Calculated properties

* Pm-3m LaPd3(111) on R-3m B6P(0001): r2SCAN+rVV10 shortest film–substrate distance 2.33 Å, dipole potential step across the interface -0.941 eV
* fcc Ac(100) on cubic SrZrO₃(100): r2SCAN+rVV10 shortest film–substrate distance 2.92 Å, dipole potential step across the interface 1.29 eV